Simulation summary

BiAsSb2S3Te3 in Pm by HSE06+D3(BJ) => computed band gap 0.37 eV
Yb2O2S in P-3m1, at 6 GPa by HSE06 (remark: 4f levels left out) => computed band gap 4.28 eV
ZrIrPb in P-62m by PBEsol => computed band gap 0.00 eV
ZrNi<sub>2</sub>Si<sub>2</sub> in I4/mmm, +4.5% shear strain between [100] and [001] by HSE06 => computed band gap 0.00 eV
ScCuPb in P-62m by r2SCAN+rVV10 => computed band gap 0.00 eV
carbon dioxide in Pbcn by PBEsol+D3(BJ) => computed band gap 7.90 eV
Ge<sub>2</sub>CdBr<sub>6</sub> in P-31m by HSEsol => computed band gap 3.24 eV
Sr<sub>2</sub>Zn<sub>3</sub>Ga<sub>4</sub>Si in P-4m2 by TM => computed band gap 0.00 eV